Calculated properties

When c-zirconia is calculated with TPSS, the calculated E_g is 3.45 eV. Experimentally, ZrO2 (Fm-3m) has a band gap of 5.8 eV (cubic fluorite, indirect).
When the tungsten mononitride(101̄0) surface (P6₃mc, hexagonal) (5.0 Å film) is calculated with DFT-PBEsol (remark: doubtful: the cells may differ in a second way, such as a distortion that only some of them made, so their differences needn't come from the stated change), the E_surf is 1.41 J/m^2.